Simulation summary

HSE06 gives neutral V_La in Ga3Ru2La (space group P6/mmm) (36-atom cell, μi = μi(pure element)) (remark: doubtful: it includes the strain energy of another functional's geometry) a defect formation enthalpy ΔHf of 3.8 eV.

GGA-PBEsol predicts that a neutral Sc-on-Ti antisite (site 1 of 2) in ScTi3 (space group Pmmn) (32-atom cell, Ti-rich) has a defect formation enthalpy ΔHf of 0.0 eV.

rVV10 gives neutral V_Te (site 1 of 3) in SbGaTe3 (space group P-1) (30-atom cell, μi = μi(pure element)) a defect formation enthalpy ΔHf of 1.2 eV.

PET-MAD-S 1.6 (machine-learned potential) predicts that neutral V_As (site 6 of 6) in GaIn6PAs6 (space group Imm2) (28-atom cell, μi = μi(pure element)) has a defect formation enthalpy ΔHf of 2.3 eV.